Relaxed structures from a DFT study of these cases:
- cleavage on the (110) plane of RuO2 (P42/mnm); rutile-type structure
- the (110) surface of RuO2 (P42/mnm); rutile-type structure, cut between atomic planes 0.70 Å apart, with O outermost on both sides

They can include metastable forms, forms that only their symmetry keeps from distorting, and reference structures, such as a clean host or a free molecule. Many lattices were held, and may come from another functional. Learned potentials proposed many of the starting structures, and made any amorphous part.

A slab (20 O and 10 Ru atoms), relaxed in r2SCAN with the first 8 atoms held:
30
Lattice="3.1078 0 0 0 6.3347 0 0 0 27.6" pbc="T T F"
O 0 3.167 11.884
O 0 -0.001 12.585
Ru 1.554 -0.001 13.818
O 1.554 1.934 13.818
Ru 0 3.167 13.818
O 1.554 4.4 13.818
O 0 -0.001 15.051
O 0 3.167 15.752
O 0 0.008 6.313
Ru 1.554 0.019 7.387
O 1.554 1.98 7.432
O 1.554 4.391 7.44
Ru 0 3.186 7.587
O 0 0.014 8.707
O 0 3.173 9.446
Ru 0 0.004 10.634
O 1.554 1.23 10.645
O 1.554 5.112 10.642
Ru 1.554 3.17 10.666
O 1.554 1.221 16.994
Ru 1.554 3.163 16.97
O 1.554 5.104 16.991
Ru 0 6.33 17.002
O 0 3.16 18.19
O 0 6.32 18.929
Ru 0 3.147 20.048
O 1.554 1.943 20.196
O 1.554 4.354 20.204
Ru 1.554 6.314 20.249
O 0 6.325 21.323
